Simulation summary

Crystal; Theory; Hirshfeld atomic charge on molybdenum in reactant 1 [e]; d(C–I) of the reacting bond in the second reactant [angstrom]; C–I Mayer bond order in the second reactant (reacting bond); net atomic charge of the reacting C in reactant 2 by Hirshfeld partitioning [e]
gas-phase oxidative addition of CH3CH2I to Mo(CH2CHCHCH2)2 to form Mo(CH2CHCHCH2)2(C2H5)I; ωB97X-D3(BJ); 0.45; 2.13; 1.03; -0.08